Simulation summary

| formula | system | theory | remark | lower estimate of log10 of the relative uptake rate, Co(0001) vs. HfO2, at T = 250 °C | upper limit of log10(R_Co(0001)/R_HfO2) for uptake at 250 °C |
|---|---|---|---|---|---|
| bare Co(0001) versus amorphous HfO2 with 6.7 OH per nm² | initial uptake of tetrakis(dimethylamido)hafnium after the inhibitor (dimethylamino)trimethylsilane (100 Pa; a layer with a one-molecule gap in each cell wherever it stays), precursor at 10 Pa | transition-state theory on r2SCAN+rVV10 (no better than guessing on published processes) | this method missed its lab check on sticking probabilities; first steps on ideal surfaces, not a film's selectivity; one patch of a glass that a learned potential made; the limits are for a further step that takes 1 s or no time; this approach missed its lab check on selectivity; uptake on Co(0001) may be too high; uptake on HfO2 is rough | -4.9 | 0.0 |